First-principles data

* (100) germanium with a 2×1 dimer reconstruction and every dimer atom singly Br-terminated, etch step (*Ge)2(*GeBr)GeBr + H2O(g) → (*Ge)2(*GeBr)Ge(OH) + HBr(g) (H2O replacing Br), periodic slab with a lateral area of 1.28 nm²: r2SCAN+rVV10 Ge-O distance at the transition state (a bond that the reaction forms) 1.87 Å, Br-H distance at the transition state (a bond that the reaction forms) 1.64 Å, scissile O–H bond length in the transition structure 1.25 Å, scissile Ge–Br bond length in the transition structure 3.46 Å, TS imaginary frequency (lower bound) 200 cm-1